{"compound": "the reaction Ru(EtCp)2* → Ru(cyclo[C(CH2CH3)CCHCHCH])(EtCp)* + H* on Ru(10-15) precovered with 1.2 (EtCp) per nm²", "system": "1.69 nm² cell", "method": "harmonic transition-state theory on r²SCAN+rVV10//rev-vdW-DF2", "remark": "the same calculation in rev-vdW-DF2 missed its lab check on clean surfaces' barriers; may be too fast, as any rise to the separated fragments isn't counted", "log10(sr) at 300 °C, with sr the reactive sticking coefficient without blocking by the layer": 0.0}